Calculated properties

formula	space group	case	functional	remark	electron-phonon resistivity at 300 K [uOhm cm]	expt.
tetragonal AgLaPt	P4/nmm	-	r2SCAN meta-GGA	-	18	-
Li7Zn	Fm-3m	-	r2SCAN meta-GGA	-	19	-
tetragonal Zr2PdZn3In2	P-4m2	lattice fixed to that of Zr2PdCu3In2	DFT (PBEsol)	-	81	-
hexagonal AlZr4InC2	P-6m2	-	DFT (PBEsol)	-	17	-
orthorhombic PtSbSe	Pmn21	-	r2SCAN meta-GGA	-	36	-
rhombohedral Sr2LaAl9	R-3m	lattice fixed to that of Ca2LaAl9	DFT (PBEsol)	-	30	-
tetragonal CaZnAgSi2	I-4m2	-	r2SCAN meta-GGA	-	10	-
CaPdAuZn	R3m	-	DFT (PBEsol)	-	10	-
TiAuZn2	F-43m	on the lattice of TiPdZn2	DFT (PBEsol)	-	32	-
tetragonal Sr2Cd2SiGe	P4mm	-	DFT (PBEsol)	doubtful	72	-
trigonal TaWMo2N4	P-3m1	3 GPa	r2SCAN meta-GGA	-	17	-
orthorhombic Ti3MoC3N	Amm2	-	r2SCAN meta-GGA	-	35	-
hexagonal TaAg3	P-6m2	-	DFT (PBEsol)	-	14	-
monoclinic WTi3Si3Ge	Pm	-	DFT (PBEsol)	-	24	-
Ti4ZnC2Sb	P-6m2	-	DFT (PBEsol)	-	33	-
Ni3Ga2Al	P4/mmm	-	DFT (PBEsol)	-	9	-
hexagonal TaW2ReP4	P-6m2	-	r2SCAN meta-GGA	-	33	-
tetragonal NiAu3	I4/mmm	-	DFT (PBEsol)	-	3	-
cubic Mg2Cu6C	Fm-3m	-	DFT (PBEsol)	-	23	-
AlB2-type HfB2	-	-	DFT (PBEsol)	-	5	resistivity 10 μΩ cm
Ta4W3Al	Pmmm	-	DFT (PBEsol)	-	18	-
tetragonal TaNi2Ga	P4/mmm	-	DFT (PBEsol)	-	13	-
rhombohedral YPdSi2	R-3m	lattice fixed to that of YPdGe2	DFT (PBEsol)	-	27	-
tetragonal ZrPd5Ga	P4/mmm	-	r2SCAN meta-GGA	-	6	-